amorphous Si$_{3}$N$_{4}$ with surface densities of 4.3 NH$_{2}$ and 4.3 NH per nm², bis(ethylcyclopentadienyl)ruthenium adsorbed on a full inhibitor layer of 2,2,6,6-tetramethyl-3,5-heptanedione (enol) (bound by Hthd + NH2* → C11H19O2* + NH3; 1.7 per nm²), A = 1.16 nm², P = 10 Pa / transition-state theory on optB88-vdW//r²SCAN+rVV10 (remark: not checked against measurements; one patch of a glass that a learned potential made; the slab has a lower form; with estimated vibrations) / log10 of the equilibrium fractional coverage of the molecular (non-dissociated) precursor state at 250 °C, ignoring its reactions: -4.8
hcp Ru (10-13)[1-210] symmetric tilt grain boundary containing Si, lowest-energy site, one solute atom per 0.67 nm² / r2SCAN / distance from the Si solute to the nearest Ru atom: 2.45 Å / Bader charge of the Si solute: 0.38 e / Voronoi polyhedral volume of the Si solute atom: 13.8 Å³
elemental silicon, titanium at an interstitial site (Ti$_\text{i}$), overall spin moment 3 μB when the defect charge is +1, 2 μB when it is 0 / HISS (remark: this level is far from its measurements; such values missed their lab check) / E$_{em}$ for hole capture at q = 0 (vertical, if radiative): 1.37 eV
InGaZnO4 in P2/m, F on O's site next to N on O's site, with its cations ordered, in its lowest form at each charge / HSE06 (remark: the supercell may bias an open shell's anisotropy; not checked against measurements) / lowest principal elastic dipole moment at charge +1 and E$_{F}$ = E$_{v}$ (positive sign: defect expands the lattice): 3.8 eV / intermediate principal value of the force dipole tensor (elastic dipole, positive for dilation of the crystal) in the +1 charge state, E$_{F}$ at the valence band top: 4.5 eV / maximum principal elastic dipole, charge +1, E$_{F}$ − E$_{VBM}$ = 0 (positive for expansion): 10.4 eV
N-doped amorphous Ga-Zn-O (one N_O, Ga:Zn = 1:5), original O-site coordination: 1 Ga + 3 Zn at 1.84, 1.96, 2.06 and 2.15 Å, respectively / HSE06 (remark: a learned potential made the glass; not checked against measurements, and a related check on crystals missed; one site in one model) / O vacancy filling energy relative to ½N$_{2}$ (q = 0 empty, q = -1 filled, E$_{F}$ at the CBM, negative if exothermic): -0.26 eV / O vacancy filling energy relative to ½N$_{2}$ (q = +2 empty, q = -1 filled, E$_{F}$ at the CBM, negative if exothermic): -1.96 eV
gaseous AsF2Br, name: bromodifluoroarsine / ωB97X-D3(BJ) / r(As-F) (center to ligand): 1.724 Å / As–Br distance: 2.306 Å / bond angle ∠(Br–As–F): 98 degrees / angle F-As-F: 95 degrees
ferroelectric orthorhombic (Pca2_1) Hf$_{0.5}$Zr$_{0.5}$O$_{2}$(111) sandwiched between short-circuited Pt(111) electrodes, 6 cation planes thick, ordered alloy, fcc Pt strained to fit the film, abrupt single-domain model, polarization counted from cubic fluorite, polarized from bottom to top, with one O vacancy in the outermost layer at the bottom interface, one per 45 Å², neutral cell, planes counted from the interface that the polarization points away from / r²SCAN+rVV10 (remark: not checked against measurements; an electrode reconstructed) / shift of the local bands in cation layer 1 caused by the defect, measured from the Fermi energy: -0.23 eV / shift of the local bands in cation layer 2 caused by the defect, measured from the Fermi energy: -0.28 eV / shift of the local bands in cation layer 3 caused by the defect, measured from the Fermi energy: -0.20 eV / shift of the local bands in cation layer 4 caused by the defect, measured from the Fermi energy: -0.15 eV / shift of the local bands in cation layer 5 caused by the defect, measured from the Fermi energy: -0.12 eV / shift of the local bands in cation layer 6 caused by the defect, measured from the Fermi energy: -0.08 eV
reaction MoH2(cyclo[C(CH2CH2)CHCHCHCH])(EtCp)* → MoH2(EtCp)* + cyclo[C(CH2CH2)CHCHCHCH]* on Mo(110) / r²SCAN+rVV10//rev-vdW-DF2 (remark: this method puts whole depositions too far uphill) / reaction energy for separately adsorbed reactants and products: -0.57 eV